| Formula | Symmetry | Theory | Energy relative to the composition-weighted average of InSnI₃ and InSnBr₃ in their C2/m forms [meV/atom] |
|---|---|---|---|
| InSnIBr₂ | C2/m | r²SCAN+SOC | 2.074 |